Within MACE-MPA-0 (machine-learned potential), Ag2Cu5 in I4/mmm is found to have an isotropic shear modulus μ (Hill approximation) of 30.92 GPa, a VRH-averaged elastic modulus E of 84.85 GPa, a C$_{11}$ of 154.0 GPa, a C$_{12}$ of 70.79 GPa, a C$_{13}$ of 106.4 GPa and a C$_{33}$ of 118.5 GPa.
Within DFT (PBEsol), a germanium atom occupying an arsenic lattice site in NaMgAsO$_4$ in I$\bar{4}$, No. 82 (sublattice concentration 1/5) is found to have a net spin magnetic moment per cell of 1 Bohr magnetons and a maximum local spin moment of 0.205 Bohr magnetons.
Within DFT (PBEsol), a neutral germanium-on-tellurium antisite defect in PdGeTe in P2$_1$3, No. 198 (simulation box of 24 atoms) is found to have an average DOS within approximately ±0.4 eV of the Fermi level of 0.367 states/eV per atom.
A neutral boron vacancy defect in titanium boride (Ti$_3$B$_2$) in P4/mbm, No. 127 (30-atom host supercell, B-rich regime) was studied in SevenNet-l3i5 (machine-learned potential), where its formation energy E$_f$ equals 2.75 eV.
A neutral tellurium vacancy defect in WMoS$_3$Te in R3m, No. 160 (pure-element reservoirs, 54-atom supercell) was studied in r2SCAN+D3(BJ), where its formation energy E$_f$ equals 1.19 eV.
copper bismuth oxide (Cu$_6$BiO$_8$) in Fm$\bar{3}$m, No. 225 was studied in HSE12s, where its average DOS within approximately ±0.4 eV of the Fermi level equals 0.473 states/eV per atom.
A neutral arsenic vacancy defect (4-fold site) in AlB$_3$P$_2$As$_2$ in P3m1, No. 156 (simulation box of 32 atoms) was studied in DFT (PBEsol), where its average DOS within approximately ±0.4 eV of the Fermi level equals 0.177 states/eV per atom.
A (100) film of technetium phosphide (Tc$_2$P$_3$) (thickness ≈ 10 Å, As substituted for the outermost P) was studied in optB86b-vdW, where its theoretical electronic band gap equals 0.00 eV.
A sheet of InGa3Se3S in Pm (1 layer) was studied in PBEsol+D3(BJ), where its ionisation energy equals 5.90 eV.
A neutral tantalum-on-molybdenum antisite defect in TaMo$_2$ intermetallic in I4/mmm, No. 139 (27-atom host supercell, Ta-rich regime) was studied in HSE06 hybrid DFT (remark: doubtful: it includes the strain energy of another functional's geometry), where its formation energy E$_f$ equals -0.18 eV.
Neutral interstitial hydrogen in niobium titanium oxide (NbTi$_5$O$_{12}$) in C2/m, No. 12 (pure-element reservoirs, 36-atom supercell) was studied in HSE06 hybrid DFT (remark: doubtful: it includes the strain energy of another functional's geometry), where its formation energy E$_f$ equals 0.86 eV.
Within HSE06 hybrid DFT, a (0001) film of Mg$_4$PdAu$_2$ intermetallic (thickness t ≈ 15 Å (ordered-cell indices), Cd substitution at the outermost Mg sites) is found to have an average DOS within approximately ±0.2 eV of the Fermi level of 0.288 states/eV per atom.